Crystal	Space group	Method	Mean atomic volume [Å^3/atom]
Cu2Ni3W	Pmc2_1	r²SCAN	11.6